Within r2SCAN+rVV10, ZrTe2 (0001)/HgF2 (111), lattice match 2 (remark: this method failed a lab check: work of separation) is found to have a work of separation W_sep of 0.440 J m⁻².

Within r2SCAN+rVV10, Fm-3m Pt(111) on P2/c MgWO4(010) is found to have a minimum interfacial distance of 2.28 Å and an interface dipole Δ of 1.28 eV.

TiN (100)/Tm (0001) was studied in r2SCAN+rVV10, where its work of separation W_sep equals 2.64 J m⁻², its minimum interfacial distance equals 2.31 Å and its contact potential across the interface equals -0.560 eV.

Within DFT (r2SCAN), Nb2CS MAX phase is found to have a volume per atom of 14 A^3/atom.